Calculated properties

When dissolved Ca in W (Im-3m) is calculated with optB86b-vdW on r2SCAN geometries (remark: the same calculation in r2SCAN missed its lab check on differences between solutes), the activation energy for vacancy-mediated diffusion at equilibrium, referenced to the most stable site is 4.70 eV. We ran PBEsol on r2SCAN geometries on Ir dissolved in cubic molybdenum (Im-3m) (remark: the same calculation in r2SCAN missed its lab check on differences between solutes) and found that its activation energy for vacancy-mediated diffusion at equilibrium, referenced to the most stable site is 3.59 eV.